Relaxed structures from a DFT study of these cases:
- interstitial C in ZrSi2 (Cmcm)
- interstitial C next to a vacancy of Zr in ZrSi2 (Cmcm)
- C on Si's site in ZrSi2 (Cmcm)

They can include metastable forms and reference structures, such as a clean host or a free molecule. Learned potentials proposed many of the starting structures, and made any amorphous part.

A periodic cell (CSi143Zr72), relaxed in r2SCAN:
216
Lattice="-11.0661 0 10.9963 -11.0661 0 -10.9963 0 -14.8708 10.9963" pbc="T T T"
Si -9.221 -0.755 -8.254
Si -12.911 -0.772 -8.245
Si -12.91 -3.714 -6.411
Si -9.223 -3.714 -6.415
Zr -11.064 -1.572 -6.416
Si -11.071 -8.222 -4.569
Zr -12.909 -5.858 -4.581
Zr -9.221 -5.863 -4.581
Si -11.065 -3.723 -4.582
Si -16.602 -0.764 -4.581
Si -12.913 -0.767 -4.584
Si -9.222 -0.771 -4.583
Si -5.531 -0.764 -4.579
Si -5.534 -3.715 -2.751
Zr -11.069 -1.576 -2.75
Si -11.072 -6.687 -2.745
Si -16.602 -3.711 -2.748
Si -12.913 -3.713 -2.748
Si -9.223 -3.717 -2.749
Zr -14.758 -1.572 -2.749
Zr -7.378 -1.579 -2.75
Zr -11.108 -13.225 -0.916
Si -9.25 -11.14 -0.916
Si -14.774 -8.189 -0.916
Si -11.051 -8.229 -0.916
Si -7.364 -8.196 -0.916
Zr -16.601 -5.856 -0.916
Zr -12.91 -5.86 -0.916
Zr -9.221 -5.863 -0.916
Zr -5.527 -5.859 -0.916
Si -14.756 -3.721 -0.916
Si -11.065 -3.724 -0.916
Si -7.378 -3.725 -0.916
Si -16.603 -0.759 -0.916
Si -12.913 -0.768 -0.916
Si -9.225 -0.774 -0.916
Si -5.538 -0.771 -0.916
Si -1.837 -0.759 -0.916
Si -20.3 -0.742 -0.916
Si -7.362 -11.144 0.923
Zr -12.91 -9.052 0.859
Zr -9.2 -9 0.921
Si -14.751 -6.668 0.917
Si -11.072 -6.687 0.912
Si -7.372 -6.666 0.921
Si -20.287 -3.713 0.915
Si -16.602 -3.711 0.916
Si -12.913 -3.713 0.915
Si -9.223 -3.717 0.916
Si -5.534 -3.715 0.918
Si -1.843 -3.713 0.917
Zr -18.449 -1.568 0.913
Zr -14.758 -1.572 0.917
Zr -11.069 -1.576 0.917
Zr -7.378 -1.579 0.917
Zr -3.687 -1.575 0.917
Si -10.999 -11.141 0.962
Zr -14.752 -13.289 2.728
Si -12.922 -11.162 2.697
Si -9.232 -11.156 2.737
Si -18.442 -8.209 2.747
Si -14.736 -8.22 2.726
Si -11.071 -8.222 2.736
Zr -20.288 -5.862 2.749
Zr -16.595 -5.863 2.746
Zr -12.909 -5.858 2.748
Zr -9.221 -5.863 2.748
Si -18.443 -3.721 2.746
Si -14.754 -3.722 2.747
Si -11.065 -3.723 2.749
Si -3.687 -3.722 2.749
Si -16.602 -0.764 2.749
Si -5.531 -0.764 2.746
Zr -11.065 -13.299 2.756
Zr -7.375 -13.293 2.751
Si -5.534 -11.154 2.752
Si -7.368 -8.201 2.754
Si -3.681 -8.204 2.756
Zr -5.529 -5.861 2.755
Zr -1.842 -5.862 2.753
Si -7.376 -3.724 2.752
Si -12.913 -0.767 2.752
Si -9.222 -0.771 2.751
Si -12.918 -14.101 4.577
Si -9.221 -14.103 4.583
Si -11.061 -11.151 4.581
Si -18.423 -11.148 4.561
Si -14.748 -11.149 4.554
Si -7.357 -11.148 4.603
Si -3.682 -11.149 4.61
Zr -16.593 -9.007 4.573
Zr -12.908 -9.016 4.564
Zr -9.221 -9.012 4.582
Zr -5.527 -9.007 4.591
Si -18.443 -6.668 4.577
Si -14.75 -6.68 4.57
Si -11.067 -6.677 4.575
Si -7.377 -6.668 4.586
Si -3.683 -6.68 4.593
Si -16.6 -3.713 4.579
Si -12.91 -3.714 4.579
Si -9.223 -3.714 4.582
Si -5.534 -3.713 4.585
Zr -18.445 -1.574 4.58
Zr -14.757 -1.574 4.581
Zr -11.064 -1.572 4.583
Zr -7.378 -1.574 4.583
Zr -3.691 -1.574 4.583
Zr -18.441 -13.293 6.413
Zr -14.756 -13.293 6.407
Zr -11.068 -13.299 6.414
Zr -7.379 -13.302 6.418
Zr -3.686 -13.289 6.436
Si -16.601 -11.154 6.411
Si -12.912 -11.158 6.404
Si -9.23 -11.16 6.408
Si -5.548 -11.16 6.416
Si -18.434 -8.201 6.409
Si -14.747 -8.204 6.408
Si -11.067 -8.206 6.41
Si -7.376 -8.209 6.417
Si -3.67 -8.22 6.438
Zr -16.595 -5.861 6.409
Zr -12.908 -5.862 6.41
Zr -9.222 -5.862 6.414
Zr -5.529 -5.863 6.418
Si -18.442 -3.724 6.412
Si -14.753 -3.722 6.415
Si -11.065 -3.722 6.414
Si -7.377 -3.721 6.418
Si -3.688 -3.722 6.417
Si -12.911 -0.772 6.412
Si -9.221 -0.755 6.421
Si -1.856 -11.162 6.467
Si -16.603 -14.097 8.247
Si -12.915 -14.103 8.246
Si -9.227 -14.109 8.247
Si -11.067 -11.151 8.246
Si -7.38 -11.153 8.249
Si -22.065 -11.141 8.201
Si -18.428 -11.144 8.24
Si -14.751 -11.148 8.243
Zr -20.266 -9 8.243
Zr -16.59 -9.006 8.244
Zr -12.909 -9.011 8.243
Zr -9.225 -9.011 8.245
Si -18.438 -6.666 8.243
Si -14.751 -6.668 8.244
Si -11.066 -6.67 8.245
Si -7.376 -6.674 8.249
Si -3.685 -6.668 8.247
Si -12.909 -3.713 8.247
Si -9.221 -3.713 8.248
Zr -14.753 -1.575 8.246
Zr -11.065 -1.575 8.247
Si -5.53 -14.103 8.255
Zr -1.844 -9.052 8.305
Zr -5.533 -9.024 8.252
Zr -7.383 -1.568 8.25
Si -3.572 -11.137 8.417
Zr -18.451 -13.283 10.08
Zr -14.757 -13.293 10.08
Zr -11.071 -13.299 10.08
Zr -7.39 -13.305 10.08
Zr -3.654 -13.276 10.08
Si -16.597 -11.153 10.08
Si -12.911 -11.157 10.08
Si -9.233 -11.16 10.08
Si -5.596 -11.164 10.08
C -2.412 -11.231 10.08
Si -14.749 -8.2 10.08
Si -11.067 -8.202 10.08
Si -7.375 -8.209 10.08
Zr -12.908 -5.86 10.08
Zr -9.22 -5.862 10.08
Si -14.751 -3.721 10.08
Si -11.064 -3.722 10.08
Si -7.381 -3.72 10.08
Si -3.572 -11.137 11.743
Si -20.307 -14.077 11.903
Si -16.603 -14.097 11.913
Si -12.915 -14.103 11.914
Si -9.227 -14.109 11.913
Si -5.53 -14.103 11.905
Si -1.836 -14.113 11.922
Si -11.067 -11.151 11.914
Si -7.38 -11.153 11.911
Si -14.751 -11.148 11.917
Zr -16.59 -9.006 11.916
Zr -12.909 -9.011 11.917
Zr -9.225 -9.011 11.915
Zr -5.533 -9.024 11.907
Si -14.751 -6.668 11.916
Si -11.066 -6.67 11.915
Si -7.376 -6.674 11.911
Zr -11.065 -1.575 11.913
Zr -11.068 -13.299 13.746
Zr -7.379 -13.302 13.742
Si -5.548 -11.16 13.744
Si -11.067 -8.206 13.75
Si -11.065 -3.722 13.746
Zr -14.756 -13.293 13.753
Si -12.912 -11.158 13.755
Si -9.23 -11.16 13.752
Si -16.598 -14.098 15.582
Si -12.918 -14.101 15.583
Si -9.221 -14.103 15.577
Si -5.532 -14.098 15.574
Si -11.061 -11.151 15.578
Zr -12.908 -9.016 15.596
Zr -9.221 -9.012 15.578
Si -11.067 -6.677 15.585
Zr -11.065 -13.299 17.404
Si -9.232 -11.156 17.423
Si -12.902 -14.113 19.235
Si -9.241 -14.077 19.253

A periodic cell (CSi143Zr72), relaxed in r2SCAN:
216
Lattice="-11.0661 0 10.9963 -11.0661 0 -10.9963 0 -14.8708 10.9963" pbc="T T T"
Si -9.23 -0.753 -8.253
Si -12.91 -0.779 -8.24
Si -12.91 -3.716 -6.413
Si -9.224 -3.715 -6.413
Zr -11.065 -1.574 -6.414
Si -11.083 -8.229 -4.565
Zr -12.91 -5.862 -4.58
Zr -9.226 -5.865 -4.58
Si -11.066 -3.724 -4.581
Si -7.38 -3.722 -4.582
Si -16.6 -0.765 -4.581
Si -12.91 -0.767 -4.581
Si -9.221 -0.765 -4.581
Si -5.537 -0.762 -4.581
Si -11.074 -6.678 -2.751
Si -12.91 -3.714 -2.748
Si -9.221 -3.714 -2.749
Si -5.533 -3.714 -2.748
Zr -14.756 -1.575 -2.75
Zr -11.065 -1.575 -2.75
Zr -7.374 -1.573 -2.748
Zr -11.118 -13.252 -0.92
Si -9.269 -11.156 -0.907
Si -14.767 -8.196 -0.916
Si -11.054 -8.196 -0.916
Si -7.383 -8.207 -0.911
Zr -16.598 -5.861 -0.915
Zr -12.91 -5.861 -0.914
Zr -9.223 -5.861 -0.915
Zr -5.534 -5.862 -0.914
Si -14.756 -3.723 -0.918
Si -11.065 -3.723 -0.918
Si -7.375 -3.721 -0.916
Si -20.298 -0.753 -0.917
Si -16.604 -0.765 -0.918
Si -12.91 -0.768 -0.917
Si -9.217 -0.765 -0.918
Si -5.523 -0.753 -0.917
Si -1.844 -0.762 -0.919
C -12.91 -11.098 -0.404
Si -14.579 -11.16 0.795
Si -11.242 -11.16 0.795
Si -7.404 -11.15 0.913
Zr -12.91 -9.033 0.875
Zr -9.237 -9.021 0.915
Si -14.755 -6.667 0.92
Si -11.066 -6.667 0.92
Si -7.381 -6.673 0.919
Si -20.288 -3.715 0.918
Si -16.603 -3.712 0.915
Si -12.91 -3.711 0.917
Si -9.218 -3.712 0.915
Si -5.533 -3.715 0.918
Si -1.844 -3.715 0.919
Zr -18.453 -1.57 0.913
Zr -14.758 -1.575 0.914
Zr -11.063 -1.575 0.914
Zr -7.368 -1.57 0.913
Zr -3.687 -1.577 0.915
Zr -14.745 -13.286 2.748
Zr -11.076 -13.286 2.748
Zr -7.385 -13.3 2.745
Si -18.439 -8.211 2.749
Si -14.748 -8.205 2.745
Si -11.073 -8.205 2.745
Si -7.381 -8.211 2.749
Si -18.447 -3.721 2.748
Si -14.756 -3.72 2.749
Si -11.064 -3.72 2.749
Si -7.374 -3.721 2.748
Si -3.687 -3.724 2.75
Si -16.605 -0.768 2.745
Si -12.91 -0.773 2.745
Si -9.216 -0.768 2.745
Si -5.525 -0.753 2.744
Si -16.598 -11.158 2.757
Si -12.91 -11.152 2.794
Si -9.222 -11.158 2.757
Si -3.688 -8.211 2.752
Zr -20.29 -5.863 2.751
Zr -16.599 -5.86 2.751
Zr -12.91 -5.854 2.755
Zr -9.222 -5.86 2.751
Zr -5.531 -5.863 2.751
Zr -1.844 -5.866 2.754
Si -12.91 -14.103 4.582
Si -9.226 -14.098 4.582
Si -18.421 -11.149 4.564
Si -14.752 -11.145 4.582
Si -11.069 -11.145 4.582
Si -7.4 -11.149 4.564
Zr -16.595 -9.005 4.581
Zr -12.91 -9.001 4.589
Zr -9.226 -9.005 4.581
Zr -5.533 -9.014 4.581
Si -18.446 -6.67 4.581
Si -14.754 -6.667 4.582
Si -11.066 -6.667 4.582
Si -7.375 -6.67 4.581
Si -3.686 -6.685 4.589
Si -16.602 -3.712 4.582
Si -12.91 -3.711 4.579
Si -9.219 -3.712 4.582
Si -5.531 -3.715 4.583
Zr -18.447 -1.574 4.58
Zr -14.76 -1.572 4.58
Zr -11.061 -1.572 4.58
Zr -7.374 -1.574 4.58
Zr -3.689 -1.574 4.583
Zr -18.442 -13.294 6.414
Zr -14.755 -13.295 6.416
Zr -11.066 -13.295 6.416
Zr -7.379 -13.294 6.414
Zr -3.691 -13.307 6.399
Si -16.605 -11.155 6.42
Si -12.91 -11.155 6.42
Si -9.216 -11.155 6.42
Si -5.521 -11.159 6.423
Si -1.844 -11.175 6.446
Si -18.443 -8.205 6.414
Si -14.755 -8.2 6.418
Si -11.066 -8.2 6.418
Si -7.377 -8.205 6.414
Si -3.671 -8.229 6.431
Zr -16.601 -5.86 6.415
Zr -12.91 -5.858 6.417
Zr -9.219 -5.86 6.415
Zr -5.529 -5.865 6.416
Si -14.756 -3.72 6.415
Si -11.065 -3.72 6.415
Si -7.374 -3.722 6.415
Si -3.689 -3.724 6.415
Si -12.91 -0.769 6.407
Si -9.218 -0.762 6.415
Si -16.604 -14.1 8.248
Si -12.91 -14.103 8.248
Si -9.217 -14.1 8.248
Si -3.741 -11.155 8.193
Si -18.442 -11.147 8.244
Si -14.755 -11.147 8.249
Si -11.065 -11.147 8.249
Si -7.379 -11.147 8.244
Zr -20.284 -9.007 8.244
Zr -16.599 -9.009 8.249
Zr -9.221 -9.009 8.249
Zr -5.537 -9.007 8.244
Si -18.445 -6.673 8.248
Si -7.376 -6.673 8.248
Si -3.68 -6.678 8.245
Si -12.91 -3.711 8.25
Si -9.222 -3.714 8.249
Si -5.533 -3.714 8.247
Zr -14.753 -1.569 8.245
Zr -11.068 -1.569 8.245
Zr -7.38 -1.573 8.249
Si -5.519 -14.089 8.25
Zr -1.844 -9.083 8.309
Zr -12.91 -9.007 8.251
Si -14.755 -6.666 8.25
Si -11.065 -6.666 8.25
Zr -18.458 -13.291 10.078
Zr -14.758 -13.295 10.079
Zr -11.062 -13.295 10.079
Zr -7.363 -13.291 10.078
Zr -3.637 -13.252 10.076
Si -16.608 -11.158 10.079
Si -12.91 -11.158 10.079
Si -9.213 -11.158 10.079
Si -5.486 -11.156 10.089
Si -14.756 -8.204 10.083
Si -11.065 -8.204 10.083
Si -7.372 -8.207 10.085
Zr -12.91 -5.861 10.082
Zr -9.22 -5.862 10.083
Si -14.755 -3.722 10.08
Si -11.066 -3.722 10.08
Si -7.379 -3.721 10.08
Si -20.317 -14.084 11.898
Si -16.607 -14.101 11.908
Si -12.91 -14.103 11.91
Si -9.214 -14.101 11.908
Si -5.504 -14.084 11.898
Si -1.844 -14.125 11.927
Si -14.759 -11.15 11.912
Si -11.062 -11.15 11.912
Si -7.351 -11.15 11.909
Zr -16.605 -9.014 11.915
Zr -12.91 -9.014 11.915
Zr -9.216 -9.014 11.915
Zr -5.518 -9.021 11.912
Si -14.755 -6.672 11.916
Si -11.065 -6.672 11.916
Si -7.374 -6.673 11.916
Zr -11.067 -1.577 11.912
Zr -14.758 -13.301 13.74
Zr -11.063 -13.301 13.74
Zr -7.369 -13.3 13.741
Si -16.602 -11.161 13.745
Si -12.91 -11.163 13.745
Si -9.219 -11.161 13.745
Si -11.067 -8.211 13.748
Si -11.068 -3.724 13.746
Si -16.606 -14.103 15.572
Si -12.91 -14.107 15.568
Si -9.214 -14.103 15.572
Si -5.528 -14.098 15.578
Si -14.761 -11.154 15.57
Si -11.06 -11.154 15.57
Zr -12.91 -9.023 15.588
Zr -9.222 -9.014 15.578
Si -11.069 -6.685 15.586
Zr -11.064 -13.307 17.396
Si -9.233 -11.159 17.419
Si -12.91 -14.101 19.229
Si -9.236 -14.089 19.246
Si -11.014 -11.155 19.189
